* monoclinic ordered Hf0.5Zr0.5O2 [P2_1]: r²SCAN (remark: signs depend on the cell's orientation) piezoelectric coefficient e34 -0.30 C m⁻², piezoelectric coefficient e36 0.03 C m⁻²
* half-Heusler ScAuSn [F-43m]: r²SCAN (remark: signs depend on the cell's orientation) piezoelectric coefficient e14 0.23 C m⁻²